PET-MAD-S 1.6 (machine-learned potential) gives Nb2Ge (I4/mmm, no. 139) a volume per atom of 17.3 Å^3/atom. rVV10 predicts that TaMoTiSe6 (P3m1, no. 156) has a volume per atom of 22.1 Å^3/atom. AM05 predicts that FeLaMg2Ba (P4/mmm, no. 123) has a volume per atom of 27.6 Å^3/atom. GGA-PBEsol gives FeMnNi2 (Pmmm, no. 47) (remark: doubtful) a volume per atom of 10.9 Å^3/atom.